First-principles data

Task: estimate the PBE+rVV10L result for the (100) facet of LaIrGe3 [#107] (film 11.2 angstroms in thickness).
Answer: work function 4.04 eV

Task: estimate the GGA-PBEsol result for the (11-20) facet of PbCdSSe [#160] (film 6.1 angstroms in thickness).
Answer: mean NN distance 2.600 Å, distance between the top and bottom atomic planes of the slab 4.863 Å and shortest nearest-neighbor distance 2.486 Å

Task: estimate the r²SCAN result for the point defect Ag(Pt) (next to 2 Li and 10 Pt) in LiPt7 [#225] (sublattice concentration 1/28) (remark: doubtful: the cell isn't fully relaxed).
Answer: average DOS within approximately ±0.4 eV of the Fermi level 0.941 states/eV per atom

Q: What does PBE+D3(BJ) give for delafossite CuInO2 [#166]?
A: The calculated band gap E_g is 0.29 eV.

Q: What does r²SCAN give for the (001) facet of Ni2Cu5 [#12] (film 14.9 angstroms in thickness)?
A: The surface energy per unit area is 2.08 J/m^2.

Task: estimate the r²SCAN result for the (110) facet of NbN [#109] (film 5.1 angstroms in thickness).
Answer: mean NN distance 2.115 Å, distance between the top and bottom atomic planes of the slab 4.015 Å and shortest nearest-neighbor distance 2.092 Å

Q: What does rev-vdW-DF2 give for the point defect Sb(Se) in MoSeTe [#164] (sublattice concentration 1/8)?
A: The substitution energy E_sub is 1.62 eV.

Task: estimate the GGA-PBEsol result for the (010) facet of CuAuTe [#63] (film 17.7 angstroms in thickness).
Answer: average DOS within approximately ±0.2 eV of the Fermi level 0.263 states/eV per atom

Q: What does GGA-PBE give for the (100) facet of TiFeB2 [#31] (film 9.1 angstroms in thickness) (remark: not the ground state)?
A: The surface energy per unit area is 3.04 J/m^2.

Task: estimate the MACE-MPA-0 (machine-learned potential) result for Li2SO [P63mc].
Answer: formation energy -1.22 eV atom⁻¹

Task: estimate the r²SCAN result for the point defect Sb(As) in Ga2NAs [#160] (sublattice concentration 1/7).
Answer: average DOS within approximately ±0.4 eV of the Fermi level 0.126 states/eV per atom

Task: estimate the GGA-PBEsol result for the (100) surface of Na5Cl3Br2 [C2/m] (4.5 Å film).
Answer: surface energy per unit area 0.20 J/m^2